Task: estimate the r2SCAN result for a Zn atom (bonded to 4 O; 2.55 Å from the defect) at interstitial H (charge +1; as a hydroxyl; nearest metals Zn at 2.5 Å, Ga at 2.5 Å, Zn at 2.5 Å, Zn at 2.6 Å and Zn at 2.7 Å) in amorphous gallium zinc oxide with an atomic Ga:Zn ratio of 1:5 (remark: such values missed their lab check; a learned potential made the glass).
Answer: quadrupole coupling C_Q of ⁶⁷Zn 24.0 MHz and field-gradient asymmetry η 0.53

Task: estimate the harmonic transition-state theory on RPBE//rev-vdW-DF2 result for Al(C$_2$H$_5$)$_2$F* → Al(C$_2$H$_5$)F* + C$_2$H$_5$* on Al/Ru-terminated RuAl(110).
Answer: log10 of the forward rate constant in s⁻¹ (200 °C) 12.6, log10 of the forward rate constant in s⁻¹ (300 °C) 12.7, log10 of the forward rate constant in s⁻¹ (400 °C) 12.7, log10 of the backward rate constant in s⁻¹ (300 °C, per site at unit coverages) 10.2 and log10 of the reaction probability per collision from the gas (300 °C) -1.0